Simulation summary

clean m-HfO₂(1̄11), N atom (bonded to N and O) of intact adsorbed N2O, surface coverage 0.76 nm⁻² by r2SCAN on r2SCAN+rVV10 geometries (remark: less sure, as electrons probably drifted into a level that the hole pulls down) → Bader charge of N with the core hole (hole charge included) -0.38 e, increase in the adsorbate's Bader electron population with the core hole (an overestimate of the charge transfer) 0.49
hcp ruthenium metal (P6₃/mmc, no. 194), W_Ru defect by r2SCAN (remark: the same calculation in PBEsol missed its lab check) → lowest eigenvalue of the elastic dipole tensor (positive for lattice expansion) 4.5 eV, P2, elastic dipole tensor eigenvalue with P1 ≤ P2 ≤ P3 (positive for expansion) 4.5 eV, largest principal value of the elastic dipole tensor (positive for lattice expansion) 5.8 eV